* reduced-density amorphous InGaZnO4 (ρ = 5.53 g cm⁻³), Ga atom (bonded to 4 O; 3.21 Å from the defect) at an O vacancy (charge +2; the missing O was bonded to 2 In and 1 Ga; nearest metals In at 2.1 Å, In at 2.5 Å, Ga at 2.6 Å, Ga at 3.2 Å and Zn at 3.6 Å): HSE06 on r2SCAN geometries (remark: such values missed their lab check; a learned potential made the glass; includes a lasting rearrangement of the glass) ⁷¹Ga quadrupolar coupling constant C_Q 22.2 MHz